Calculated properties

A top Co atom (originally bonded to 5 Cl) carrying 2 H (the surface has 2 Cl fewer) on CoCl2(10-14) (1.49 nm² cell) was studied in r2SCAN+rVV10 (remark: a state may be metastable; includes a rearrangement of the surface), where its Bader charge on Co equals 0.71 e, its summed ligand Bader charge equals -0.43 e, its outward shift of the Co atom equals -1.04 angstrom, its minimum Co-surface bond length equals 2.33 angstrom and its CN of Co to the surface (remaining bonds, excluding ligands) equals 3.
An N atom (bonded to H, and to O and 2 Al of the surface) of intact adsorbed NH on amorphous Al₂O₃ with a surface OH density of 7.2 nm⁻² (coverage = 0.90/nm2) was studied in PBEsol ΔSCF on r2SCAN+rVV10 geometries (remark: not checked against measurements; one small patch, and a learned potential made the glass; the surface is metastable, as it has a lower form; at best metastable, as a reacted form is lower; a bond of the surface opens), where its XPS chemical shift of N 1s vs. N bonded to 3 H in NH₃(g) equals -0.85 eV.
gaseous Cl2 (name: chlorine) was studied in binary-encounter-Bethe (BEB) theory on Hartree-Fock orbitals with an ωB97M-V threshold (remark: not checked against measurements), where its peak position of the electron-impact ionization cross section equals 71 eV.
gaseous VI3 (name: vanadium triiodide) was studied in binary-encounter-Bethe (BEB) theory on Hartree-Fock orbitals with an ωB97M-V threshold (remark: not checked against measurements; its ionization threshold is unsure; Hartree-Fock's electronic state may differ from DFT's), where its k_ion (Maxwellian electrons, kBT = 2 eV) equals 8.2e-16 m³/s, its k_ion (Maxwellian electrons, kBT = 3 eV) equals 6.2e-15 m³/s, its k_ion (Maxwellian electrons, kBT = 5 eV) equals 3.6e-14 m³/s and its k_ion (Maxwellian electrons, kBT = 10 eV) equals 1.6e-13 m³/s.
Within r2SCAN+rVV10 on rescaled rev-vdW-DF2 geometries, O in place of one Co atom 0.9 Å below the Co/Si-terminated CoSi(100) surface (O relaxes off the site) (remark: the same calculation in rev-vdW-DF2 missed its lab check on pure metals; the slab may have a lower magnetic state) is found to have a solute segregation energy (zero at the corresponding site 4.3 Å deep, negative where this site is more stable) of -2.67 eV.
Within one-shot HSE06 on r2SCAN+rVV10 orbitals and geometries, an unsupported 10-cation-layer (011) slab cleaved from ferroelectric o-Hf₀.₅Zr₀.₅O₂ (Pca21) (spontaneous polarization along c, Hf/Zr/Hf/Zr plane sequence, bare slab) (remark: not checked against measurements; includes the effect of the field from its faces' net charge; it may have no barrier to the lower form; only metastable) is found to have a surface excess energy per unit area relative to the parent crystal, averaged over both sides of 1.807 J/m² and an energy above the bulk monoclinic (P21/c) polymorph of 488.8 meV per cation.
Within PBEsol ΔSCF on r2SCAN+rVV10 geometries, a Zr atom (bonded to 4 Cl, and to 2 O of the surface) of intact adsorbed ZrCl4 on amorphous SiO₂ surface with Si-CH₃ species at an areal density of 4.1 nm⁻² (coverage = 0.69/nm2) (remark: not checked against measurements; one small patch, and a learned potential made the glass; at best metastable, as a reacted form is lower; less sure for a transition metal in a compound) is found to have a XPS chemical shift of Zr 3d5/2 vs. Zr bonded to 4 Cl in ZrCl₄(g) of -2.02 eV.
F on N's site next to Mg on Ga's site in wurtzite GaN (P63mc) (charge +1, atom: F with 1 Mg at 2.05 Å and 3 Ga at 2.19 to 2.28 Å, part of the defect) was studied in r2SCAN ΔSCF (remark: such values missed their lab check, which had only other elements), where its F 1s BE shift referenced to the fluorine-on-nitrogen defect with charge +2 equals -0.10 eV, its F 1s initial-state CLS vs. F_N (q = +2) equals -0.37 eV and its F 1s XPS shift due to final-state effects (referenced to fluorine substituting for nitrogen in the +2 charge state) equals 0.27 eV.
one Ta atom on free-standing pristine monolayer h-BN (where it lands) was studied in r2SCAN+rVV10 (remark: this method missed its lab check), where its vertical distance from the sheet midplane equals 2.29 angstrom.
the reaction CH3NC(CH3)NCH2* + O* → CH3NC(CH3)NCH* + OH* on Rh(111) was studied in harmonic transition-state theory on rev-vdW-DF2 (remark: this method missed its lab check on barriers), where its log10 of the forward reaction rate per site in s⁻¹ at unit coverages and 200 °C equals -0.6, its log10 of the forward reaction rate per site in s⁻¹ at unit coverages and 300 °C equals 1.8, its log10 of the forward reaction rate per site in s⁻¹ at unit coverages and 400 °C equals 3.5 and its log₁₀(k_−1/s⁻¹), reverse step, per site with θ = 1 for each reacting adsorbate, T = 300 °C equals 3.4.
Within ωB97M-V//r2SCAN+rVV10, the reaction Si-H* + HfCl4 → Si-HfCl3* + HCl (ligand exchange on a hydrogen-ended surface) on 4H-SiC(0001), with one H on each top Si atom (lateral cell area of 0.98 nm²) (remark: not checked against measurements; on the hexagonally stacked one of this polytype's two terraces) is found to have an activation barrier relative to the adsorbed state of 2.90 eV, an ETS − E(separated reactants) of 2.50 eV, an activation energy of the reverse reaction starting from the adsorbed products of 0.62 eV and an overall reaction barrier, maximum energy rise from any state to a subsequent state, including product desorption of 2.90 eV.
Within RPBE ΔSCF on r2SCAN+rVV10 geometries, a Sn atom (in Cl2Sn; bonded to 2 Cl, and to Si of the surface) of reacted SnCl4 (split into Cl2Sn (on Ni and Si) and 2 × Cl (on Si)) on bare (010) surface of NiSi (space group Pnma, b < a and b < c) (coverage = 0.89/nm2) (remark: its lab check passed, but had no case like this; the thin slab distorts; the surface is metastable, as it has a lower form; its calibration, in a metal, may not carry over; other products may be lower) is found to have a binding energy of the Sn 3d5/2 photoemission line (zero at the Fermi level, calibrated using one measured line) of 485.62 eV.
Within DFT-PBEsol, the open step along [11-2] on the (111) surface of CoSi2 (fluorite structure, unreconstructed, terrace ending in a whole Si-Co-Si layer, one layer high, from the vicinal (132) surface with terraces 7.5 Å wide, third lowest-energy edge termination in PBEsol at midway chemical potentials, whose least coordinated atom is Co with 4 neighbours, with 1 fewer Si atom per period than the crystal and its terraces would have, for the Co atom with 4 neighbours within 2.76 Å) is found to have an outward displacement from the bulk position normal to the vicinal surface of -0.15 angstrom, a mean signed deviation of bond lengths from their bulk values of -2.9 % and an εd − EF (occupied states only) of -1.57 eV.
Substitutional Bi paired with the Si self-interstitial in diamond cubic silicon (Cs geometry, charge q = +1) was studied in PBEsol at r2SCAN's lattice, where its average Si–Si bond length over 3 bonds to the defect Si in a 64-site supercell with one k-point equals 2.485 angstrom.
An O atom (bonded to 1 In, 1 Ga and 1 Zn; 3.59 Å from the defect) at an O vacancy (charge +2; the missing O was bonded to 2 In and 1 Zn; nearest metals Zn at 2.4 Å, Zn at 2.8 Å, In at 2.9 Å, Ga at 3.9 Å and Zn at 4.0 Å) in low-density amorphous structure of InGaZnO₄ at 4.75 grams per cubic centimetre was studied in DFT (r2SCAN) (remark: such values missed their lab check; a learned potential made the glass; includes a lasting rearrangement of the glass), where its ¹⁷O QCC (C_Q) equals 6.14 MHz and its electric field gradient asymmetry parameter equals 0.50.
Migration of the C_O–V_O pair in monoclinic gallium oxide (path: the lowest for long-range travel along one line, charge 0) was studied in hybrid DFT (HSE06) (remark: a rival form or path lies close; not checked against measurements), where its migration volume (positive if pressure raises the barrier) equals -9.1 Å3, its slope of migration energy vs. tensile biaxial strain in the (001) plane equals 368 meV/% and its dE_m/dε (uniaxial stress ∥ [100], tensile ε > 0) equals 297 meV/%.
Within ωB97M(2)//PBE0-D3(BJ), the gas-phase reaction BMe2(OEt) → BMe2(OH) + C2H4 (remark: not checked against measurements) is found to have a ΔH‡_298K for a single step of 269.8 kJ mol⁻¹.
Within CCSD(T)//ωB97X-D3(BJ), ion-pair production in the gas phase (e + OsO₃F → OsO₂F⁺ + O⁻ + e) (remark: not checked against measurements; some of this molecule's thresholds have a large triples correction) is found to have a thermochemical reaction threshold ΔE(0 K) of 12.49 eV.
hafnium oxide (P2₁/c, no. 14) (baddeleyite, a < b < c, β = 100°, uniaxial tensile stress along [001]) was studied in DFT (r2SCAN), where its minimum phonon frequency over q-points commensurate with a small supercell at a tensile strain of 7.2% (excluding acoustic modes at Γ, imaginary given as negative) equals 2.31 THz.
aqueous Si–Si hydrolysis of the silicon model cluster SiH₂(OH)–SiH₂OH (associative mechanism, in pure water, 3 extra water molecules treated explicitly) was studied in PBE0-D3(BJ)/SMD//B3LYP-D4 (remark: this method missed its lab check), where its Gibbs free energy of the reactant complex relative to the separated reactants at 25 °C equals 1.7 kJ mol⁻¹, its free-energy difference at 25 °C (first intermediate, an adduct, minus separated reactants) equals 85.6 kJ mol⁻¹, its ΔG(TS2, Si–Si cleavage) vs. separated reactants at 25 °C equals 106.7 kJ mol⁻¹, its free energy of intermediate 2, with the bond cleaved and a new group on the centre, relative to the isolated reactants at 25 °C equals 74.5 kJ mol⁻¹, its ΔG(separated reactants → TS3) at 25 °C with 3 H transfers in TS3 equals 68.3 kJ mol⁻¹ and its Gibbs free energy of the product complex relative to the separated reactants at 25 °C equals -89.9 kJ mol⁻¹.
Within ωB97X-D3(BJ), gaseous Ni(CO)⁻ (doublet, anion of: carbonylnickel) is found to have an ω_1 (harmonic, 4 modes in ascending order) of 299 1/cm, an ω_2 (harmonic, 4 modes in ascending order) of 302 1/cm, an ω_3 (harmonic, 4 modes in ascending order) of 597 1/cm and an ω_4 (harmonic, 4 modes in ascending order) of 1984 1/cm.
Within scalar-relativistic PBE0, an isolated pair of neutral Sb and Tl atoms (lowest electronic state found, classical scattering by the repulsive part of the potential, by centre-of-mass energy) (remark: not checked against measurements) is found to have a σMT(E = 100 eV) of 5.87 Å², a σMT(E = 300 eV) of 3.92 Å², a σMT(E = 1000 eV) of 2.29 Å² and a σMT(E = 3000 eV) of 1.28 Å².
a three-layer WSe₂/MoSe₂/WSe₂ van der Waals heterostructure in the AbA CaC AcA configuration (listed from the bottom up) (sites labeled bottom to top, uppercase for anions and lowercase for cations, strained to the same lattice parameter) was studied in r2SCAN+rVV10 (remark: not checked against measurements), where its Γ-point valence band edge referenced to the upper vacuum level equals -5.187 eV, its proportion of the valence-band-edge state localised in layer 1 from the bottom equals 31 %, its proportion of the valence-band-edge state localised in layer 2 from the bottom equals 50 %, its proportion of the valence-band-edge state localised in layer 3 from the bottom equals 19 %, its energy of the conduction band bottom at K with the top-side vacuum level set to zero equals -3.970 eV and its layer 1 character of the conduction-band minimum (bottom layer = 1) equals 0.00 %.
A Ga atom (neighbours O at 1.78, 1.82, 1.86 and 1.88 Å; nearest metal Ga at 3.07 Å; 2.3 Å from the defect) at interstitial H (charge +1; as a hydroxyl; nearest metals Ga at 2.3 Å, Zn at 2.4 Å, Zn at 2.7 Å, Zn at 2.7 Å and Ga at 3.2 Å) in amorphous In-Ga-Zn-O (In:Ga:Zn = 1:3:2) was studied in DFT (r2SCAN) (remark: such values missed their lab check; a learned potential made the glass), where its ⁷¹Ga quadrupolar coupling constant C_Q equals -15.2 MHz and its electric field gradient asymmetry parameter equals 0.74.